DFT results

beta-Ga<sub>2</sub>O<sub>3</sub> in C2/m, rhenium at the gallium position, Ga sublattice position coordinated by 6 O atoms, mean separation 2.00 Å, total spin magnetization 0 μB (charge state +4), 1 μB (charge state +3), metastable state of the +4 defect by HISS (remark: the carrier changes its orbital on the way; such barriers missed their lab check, and real ones can be far lower) → E<sub>b</sub> (Marcus), electron capture, q = +4 2.32 eV
clean GaN(000-1)-(2×2) with Ga adatoms, reaction Si2H6(g) → SiH3* + SiH3* (dissociative adsorption; SiH3 goes to the Ga adatom and SiH3 to the N rest atom) at an adatom and the nearest rest atom (bare Ga and bare N), cell cross-section 1.05 nm² parallel to the surface by r2SCAN+rVV10 (remark: not checked against measurements) → energy change from the separated reactants to the product, at the best site located -3.60 eV
amorphous Ga-Zn oxide (Ga:Zn = 1:2), O atom (bonded to 4 Zn; 3.97 Å from the defect) at interstitial H (charge +1; as a hydroxyl; nearest metals Ga at 2.4 Å, Zn at 2.4 Å, Zn at 2.5 Å, Zn at 2.9 Å and Zn at 3.0 Å) by DFT (r2SCAN) (remark: not checked against measurements; a learned potential made the glass; includes a lasting rearrangement of the glass; without the cell's charged background, about 0.2 eV higher per unit of positive charge; with the core hole its sign may differ) → initial-state O 1s core-level shift (CLS) from the mean O binding energy in the defect-free film 0.06 eV, initial-state O 1s core-level binding energy shift relative to the same atom in the defect-free structure 0.05 eV
a Ga dangling bond (backed by two As and one O) with added OH near the interface of Al2O3 on Ga-terminated GaAs(001), 0.7 Å into the GaAs from interface 1, the upper cation-terminated (001) face of GaAs against Al2O3 by DFT (r2SCAN) (remark: one site in one model; shallow levels aren't counted; a lower structure may be missing; the passivant also bonds to other atoms; its depth differs with its charge) → q (E<sub>VBM</sub> ≤ E<sub>F</sub> ≤ E<sub>CBM</sub>, GaAs) 0.00 e
Mo(110), with half a layer of O in threefold hollows (2×1), surface Mo atom (bonded to O, H and 10 Mo; 1.2 Å below the adsorbate-free surface's top heavy atom; one of 2 alike) beside reacted SiH2(NEt2)2 (split into C8H21N2Si (on O) and H (on Mo)), coverage 0.55 per nm² by r2SCAN ΔSCF on r2SCAN+rVV10 geometries (remark: its lab check passed, but had no case like this; other products may be lower) → Mo 3d5/2 core-level binding energy relative to E<sub>F</sub> (calibrated against one experimental peak) 228.02 eV, Mo 3d5/2 binding energy shift relative to the substrate peak 0.13 eV, Mo 3d5/2 core-level shift excluding final-state screening, relative to the same line of the substrate 0.27 eV, final-state relaxation term in BE(Mo 3d5/2) − BE(substrate Mo 3d5/2) -0.14 eV
uncovered (0001) face of ruthenium, C atom (in C6H5S; bonded to H and 2 C) of reacted PhSH (split into C6H5S (on Ru) and H (on Ru)), at a coverage of 0.99/nm² by RPBE ΔSCF on r2SCAN+rVV10 geometries (remark: not checked against measurements; other products may be lower) → core-level C 1s binding-energy shift (relative to C bonded to H and 2 C in gaseous PhSH, C-C 1.39 to 1.40 Å, after adding the adsorbate-free surface's work function) -0.80 eV
aqueous cleavage of the Hf-N bond of Hf(NH2)3-NHHf(NH2)3 (a cluster model of a nitrogen-rich nitride of Hf) by OH⁻, explicit solvation by 3 extra waters, 1 molar etchant, hydrolytic mechanism by ωB97M-V/SMD//B3LYP-D4 (remark: this method missed its lab check; includes the metal's uptake of water; the metal may hold too few waters; forms with a further bridge, which can be much lower, were left out) → electronic complexation energy (reactant complex minus separated reactants) -463.0 kJ mol⁻¹, TS electronic energy relative to free reactants (Hf-N bond breaking) -413.7 kJ mol⁻¹
gas-phase dissociative ionization e⁻ + Cu(nacnac)(CNMe) → Cu(CNMe) + nacnac⁺ (rearranged) + 2 e⁻, CNMe: methyl isocyanide, nacnac: N,N'-dimethyl-2,4-pentanediiminato by PBE0-D3(BJ)//ωB97X-D3(BJ) (remark: not checked against measurements) → reaction threshold energy from thermochemistry at 0 K 8.53 eV